Simulation summary

Calculations on hydrogen at 150 °C in copper with 100 ppm added yttrium with LDA yield a migration barrier of 0.406 eV and a trap's binding energy of 0.111 eV.
Calculations on Hf₂Sb₃Te (P4/nmm, #129) with r²SCAN+rVV10 yield a net magnetic moment of 0.00 μB/atom.
Calculations on Pt₂IrB₂ (R3̄m, #166) with r2SCAN yield a volume of 12.1 Å³/atom.
With PET-MAD, we obtain for the (001) face of PdRuTh₂Sb₄ (P4̄m2, #115) an adsorption energy of whole N2 by a learned potential, which relaxed the structures of -0.38 eV.
With r²SCAN+rVV10, we obtain for the (100) face of baddeleyite-type niobium oxynitride a semilocal electron affinity of 5.26 eV and a semilocal ionisation energy of 7.22 eV.
With r2SCAN, we obtain for Bi2ZnF8 (C2/m) a density of 6.64 g/cm³, an energy above competing phases of 25 meV/atom and a cohesive energy of 3.77 eV/atom.
Calculations on HfPbO₄ (Cmmm, #65) with r²SCAN+rVV10 yield a formation energy of -2.41 eV/atom.
With LDA, we obtain for the −0.5% strained C-terminated 3C-SiC(111) surface functionalized with ⅔ CN and ⅓ As (remark: counted from the hydrogen-terminated face) an added surface stress of -6.38 N/m.
Calculations on the (211) face of SnNiLa (Pnma, #62) (no spin) with r2SCAN yield a work function of 3.47 eV.
Calculations on Rh/Ru(0001), 200 °C, 100 Pa with PBE yield a lowest exchange energy with the second layer of 0.35 eV, a barrier of O + H of 1.18 eV, a barrier of OH + H of 0.78 eV and a log10 of the cleaning time in seconds of -0.86.
With r2SCAN, we obtain for AuIr₂Rh₇ (P4/mmm, #123) a density of 15.22 g/cm³, an energy above competing phases of 42 meV/atom, a cohesive energy of 5.53 eV/atom and a states at Fermi level of 1.10 per eV per atom.
Calculations on C-doped Si(001) in Bi ambient (Δμ_Bi = −0.2 eV) with r2SCAN yield a surface energy of 0.704 J/m², a clearing potential of -0.985 eV, a distance to a phase boundary of 0.59 eV and a segregation energy of 0.0123 eV.